{"compound": "Ti-Ta-Co compound TiTaCo", "space_group": "Fddd", "method": "DFT-r2SCAN", "magnetisation [T]": 0.077, "spin polarisation at Fermi level [%]": 3}
{"compound": "silver copper selenide (AgCu8Se6)", "space_group": "R-3", "method": "DFT-r2SCAN", "absorption of a small sphere in water (400 to 700 nm) [μm²/μm³]": 11, "absorption of a small sphere in water (700 to 1350 nm) [μm²/μm³]": 12}